{"compound": "α-As2Te3", "system": "Nb_As defect, Wyckoff position 4i, 6-fold coordinated by Te, average bond length 2.87 Å", "method": "r2SCAN+rVV10", "niobium Bader net charge at a total defect charge of +2 [e]": 1.39, "niobium Bader net charge at a total defect charge of +1 [e]": 1.32, "niobium Bader net charge at a total defect charge of -2 [e]": 1.27}